rev-vdW-DF2 run on NH₂* → NH* + H* step on an Ru(0001) surface pre-dosed with 9.8 NH per nm², cell cross-section 1.02 nm^2 (remark: not checked against measurements; the layer rearranges into a higher form than its reference, and a lower one may exist) finished: reaction energy with each species adsorbed separately = 0.04 eV
rev-vdW-DF2 run on AlH₃Br_ads + MoO₂Br_ads → MoHO₂Br_ads + AlH₂Br_ads over Mo(110) (remark: this method puts whole depositions too far uphill; a bond is so stretched that an adsorbate may be little more than its pieces) finished: reaction energy with each species adsorbed separately = 0.02 eV